crystal & symmetry & case & functional & result \\
\hline
SnGeSi6 & Cm & - & LDA & mean atomic volume 21.2 Å³ per atom \\
Si7Ge & R3 & Ge-site Sb (Sb_Ge), substitution level 1/4 & PBEsol & density of states N(E) averaged over approximately EF ± 0.4 eV 0.188 states/eV per atom \\
WAsBr & P63mc & 2D sheet, 2-layer slab & r²SCAN+D3(BJ) & cleaving energy 0.80 J/m^2 \\
Na2Ga2SiGe3O12 & P1 & - & PBEsol & avg. distance from Ge to its 4 NNs 1.758 angstrom \\